DFT results

Ni15NbSb4 (P4/mmm, No. 123) by DFT (r2SCAN) (remark: the magnetic order is undecided) => largest local moment 0.24 μ_B, μ0M 0.10 T, magnitude of the spin polarisation of the Fermi-level density of states 5 %, energetic preference for ferromagnetism over the lowest-lying alternative ordering 0.0 meV per magnetic atom
CeLi2N2 (P-3m1, No. 164) by r²SCANh => theoretical E_gap 2.37 eV
CdAg2SiTeS3 (Cm, No. 8) by hybrid DFT (HSE06) => average volume per atom 24.5 A^3/atom
ZrHf3O8 (P1, No. 1) by hybrid DFT (HSE06) => theoretical E_gap 5.81 eV